Calculated properties

Within HSE06, Sc on Hf's site next to interstitial Li in monoclinic HfO2 in P21/c (remark: some electrons of Sc_Hf–Li_i(-1) may be the host's own) is found to have a defect magnetic moment μ in the q = -1 state of 1 μB.